DFT results

compound  space group  system  functional  remark  result
monoclinic ordered In0.2Ga0.6Al0.2P  Cm  -  r²SCAN+D4  -  reciprocal of the direction-averaged inverse hole effective mass 0.394 m0
HfZrC  P3m1  -  r2SCAN  -  E_f -0.75 eV/atom
monoclinic ZrTa3Ir4Si4  Pm  neutral vacant Ta site (next to 6 Ir, 5 Si, 2 Ta and 2 Zr), 24-atom host supercell, chemical potentials taken from the elemental phases  vdW-DF-cx  doubtful: it includes the strain energy of another functional's geometry  energy of formation 3.39 eV
rhombohedral Sc2CSe(11-20) surface  R3m  5.6 Å thick layer  TPSS  -  computed E_gap 0.88 eV
Ga3PAs2  Cmc21  (110) surface, 11.6 Å film  MACE-MPA-0+D3(BJ) (machine-learned potential)  -  surface energy σ 0.82 J m⁻²
hexagonal VNiP  P-62m  Fe at the Ni position, 1 of 9 replaced  rev-vdW-DF2  doubtful: it includes the strain energy of another functional's geometry  energy of substitution -0.08 eV
monoclinic Ca4Au5Si3  Cm  neutral C interstitial, 36-atom host supercell, chemical potentials taken from the elemental phases  HSE06  doubtful: it includes the strain energy of another functional's geometry  energy of formation 1.90 eV
rhombohedral ordered ZnAl1.5Ga0.5Se4  R-3m  -  HSE06  -  average electron effective mass 0.25 m0
RuS  -  neutral vacant S site in a sheet, calculated in a cell of 36 atoms  HSE06  -  mean density of states in a window of roughly ±0.4 eV centred on E_F 0.298 states/eV per atom
orthorhombic ordered CdS0.5Te0.5(100) surface  Pmn21  13.1 Å thick layer  TASK  -  computed E_gap 2.59 eV
Hf2V3Co  R-3m  neutral Co vacancy, 24-atom cell  HSE06  doubtful: the average over energy may be far from the value at the Fermi level itself, and can even change the other way  mean density of states in a window of roughly ±0.4 eV centred on E_F 0.790 states/eV per atom
ZnInAl10  C2/m  -  PBEsol  -  reflectance (589 nm) 91.11 %; refractive index at 589 nm 1.167; absorption index k at 589 nm 6.917; refractive index at 193 nm 0.114; absorption index k at 193 nm 2.170
hexagonal CaYPt4In2(11-20) surface  P-6m2  9.1 Å thick layer  HSE06  -  mean density of states in a window of roughly ±0.2 eV centred on E_F 0.360 states/eV per atom
trigonal Rb2LiIrH6(11-20) surface  P-3m1  8.9 Å thick layer  HSE06  -  electron affinity 1.86 eV
Ba2Au  I4/mcm  -  r2SCAN  -  a 7.970 Å; c-axis length 7.760 Å
Sr3Zn2Sn4  C2/m  (110) surface, 8.7 Å film  HISS  doubtful: it includes the strain energy of another functional's geometry  surface energy σ 0.62 J m⁻²
orthorhombic MnNi5(010) surface  Cmmm  20.9 Å thick layer  LDA  doubtful: it includes the strain energy of another functional's geometry  surface energy σ 3.04 J m⁻²
monoclinic Sc5SiSeS3  Cm  -  MS1  -  mean density of states in a window of roughly ±0.4 eV centred on E_F 0.413 states/eV per atom
trigonal W2TiMoS8  P3m1  neutral H interstitial, 48-atom host supercell, chemical potentials taken from the elemental phases  rVV10  -  energy of formation 0.11 eV
delta′-Ti2N  I41/amd  Nb substituting for Ti, 5% Nb  MS1  -  mean density of states in a window of roughly ±0.4 eV centred on E_F 0.460 states/eV per atom
orthorhombic LaY2RhPd2Sn3(010) surface  Amm2  12.9 Å thick layer  PBEsol  -  surface energy σ 1.37 J m⁻²
Ge3SSeTe  Cm  (010) surface, 5.9 Å film  r²SCAN+rVV10  doubtful: it includes the strain energy of another functional's geometry  surface energy σ 0.47 J m⁻²
triclinic ordered GaTe0.375Se0.125S0.5  P1  neutral Se self-interstitial, 32-atom host supercell, chemical potentials taken from the elemental phases  rVV10  -  energy of formation 1.44 eV
Ba2PtZn2  C2/m  -  HSE06  -  mean density of states in a window of roughly ±0.4 eV centred on E_F 0.554 states/eV per atom